Simulation summary

* melt-quenched amorphous InGaZnO₄ (quench rate 3 K/ps), O atom (bonded to 2 In, 1 Ga and 1 Zn; 2.73 Å from the defect) at an O vacancy holding two H (charge 0; as two H on metals; the missing O was bonded to 2 In and 1 Ga; nearest metals Ga at 1.9 Å, In at 2.0 Å, In at 2.5 Å, Zn at 3.1 Å and Ga at 3.4 Å): r²SCAN (remark: such values missed their lab check; a learned potential made the glass) nuclear quadrupole coupling constant C_Q of ¹⁷O 2.98 MHz, EFG tensor asymmetry 0.88